A (110)-oriented surface of half-Heusler CoNbSb was studied in r²SCAN, where its NH3 adsorption energy ΔE_ads in the molecular state from r2SCAN equals -1.39 eV.